Computed values

DFT-HSE06 gives F5 O7 V4 (space group No. 1) a calculated energy gap of 2.7 eV. r2SCAN shifted to the HSE06 gap gives KNaPtH6 (space group P312) a refractive index perpendicular to the c axis at 589 nm of 1.76 and a refractive index at 589 nm for light polarized along c of 1.77. r2SCAN+rVV10 gives P1 S5 Ta1 Tl1 (space group No. 12) an average volume of thallium atoms by Bader partitioning of 31.2 Å³, an average volume of tantalum atoms by Bader partitioning of 12.9 Å³, an average volume of phosphorus atoms by Bader partitioning of 9.8 Å³ and an average volume of sulfur atoms by Bader partitioning of 28.0 Å³. DFT-r2SCAN predicts that B1 Y1 (space group No. 62) has an yttrium 4d density of states at the Fermi energy per eV per yttrium atom of 0.31 and a boron 2p density of states at the Fermi energy per eV per boron atom of 0.11. DFT-r2SCAN predicts that Ga1 In8 Pt3 (space group No. 221) has a Fermi-level density of states of 0.34 per eV per atom. r2SCAN+rVV10 shifted to the HSE06 gap gives C7H12AgBrN2O7S (space group No. 2) a RI at 589 nm (vibration direction 26° from a) of 1.58, a 589 nm refractive index for polarization 43° off the c-axis of 1.82 and a principal refractive index at 589 nm (44° from b) of 1.87. DFT-HSE06 gives Cl1 F8 Ta1 (space group No. 54) a calculated energy gap of 5.6 eV. DFT-r2SCAN gives KNbS6 (space group Cc) an abs(C_Q) for Nb of 26.1 MHz and a highest pure quadrupole resonance frequency of niobium of 4.18 MHz. DFT-r2SCAN predicts that F6 K2 Mg1 Zn1 (space group No. 123) has an electron effective mass for density of states calculations of 0.55 m₀, a conduction-band effective DOS at 300 K of 1e+19 cm^-3, an E_CB2 − E_CB1 of 3.66 eV, an effective hole mass of 2.2 m₀, an effective hole mass for density of states calculations of 3.7 m₀ and a N_V (300 K) of 1.8e+20 cm^-3. DFT-r2SCAN gives Ti2RhIr5 (space group Amm2) a bare intraband plasma frequency ħω_p of 4.59 eV, a lowest unscreened intraband plasma energy over electric-field directions of 4.47 eV, a percentage of solar radiation absorbed by an opaque slab of 38 %, a VLT (10 nm film) of 10 %, a hyperbolic spectral bandwidth Δ(ħω) of 0.00 eV and a mean imaginary part of the interband dielectric function from 800 to 2500 nm of 40. DFT-r2SCAN predicts that Ga1 Mn1 Pt1 Rh1 (space group No. 119) has a Ga 4s orbital occupancy per atom of 1.2, a Ga 4s-band center vs. E_F (occupied states) of -7.68 eV, a Ga 4p orbital occupancy per atom of 2.4 and a Ga 4p-band center vs. E_F (occupied states) of -4.42 eV. r2SCAN+rVV10 gives Cl6 Cs3 K2 Rb1 (space group No. 12) an energy separation ΔE to the next valence band of 0.00 eV. DFT-r2SCAN gives L21 Co2HfSn a cobalt site moment of 1.23 μB and a hafnium site moment of -0.15 μB. r2SCAN+rVV10 gives Ba1 Hg1 Sb2 Sr1 (space group No. 36) a calculated lowest direct energy gap with spin–orbit effects of 0.23 eV. r2SCAN shifted to the HSE06 gap predicts that CaZn2P2 (space group P-3m1) has a refractive index perpendicular to the c axis at 589 nm of 3.37 and a refractive index at 589 nm for light polarized along c of 3.39. DFT-r2SCAN predicts that Zr5Ti (space group P-62m) has an atomic volume of 22 Å³ per atom. r2SCAN+rVV10 gives MgInNpCl6 (space group P-31c) an E_above_hull of 89 meV atom⁻¹, a cohesive energy of 3.92 eV per atom, a mass per unit volume of 3.64 g/cm3 and a SOC-corrected formation energy of -1.974 eV per atom. r2SCAN+U predicts that Li3 Mn1 O8 P2 (space group No. 15) has a V_zz at the Mn nucleus of 1.68 ×10²¹ V/m², an EFG asymmetry parameter η at the Mn site of 0.75, an abs(C_Q) for Mn of 13.4 MHz, a highest pure quadrupole resonance frequency of manganese of 3.69 MHz, a V_zz at the P nucleus of -1.68 ×10²¹ V/m² and an EFG asymmetry parameter η at the P site of 0.10. DFT-r2SCAN gives GdFe4P12 (space group Im-3) a Fermi-level density of states of 0.29 per eV per atom. r2SCAN+U gives NaZnCrO4 (space group I-4) an atomic volume of 15 Å³ per atom. r2SCAN+rVV10 predicts that Al2 Ba3 Se6 (space group No. 15) has a C44 of 13.3 GPa, a C55 of 18.1 GPa, a C66 of 15.8 GPa, a C15 of -1.1 GPa, a C25 of 0.6 GPa and a C35 of -2.0 GPa. DFT-r2SCAN gives Ge1 Ti1 (space group No. 62) a bulk modulus of 136 GPa. DFT-r2SCAN predicts that Mg6 Si1 Sn2 (space group No. 71) has an electron effective mass of 0.25 m₀. DFT-r2SCAN gives Ba2 O9 P2 Te1 (space group No. 2) a K/G of 2.04, a longitudinal sound velocity of 4.37 km/s, a transverse sound velocity of 2.38 km/s, an average speed of sound of 2.65 km/s, a T_D of 318 K and a minimum lattice thermal conductivity κ_min of 0.82 W/mK.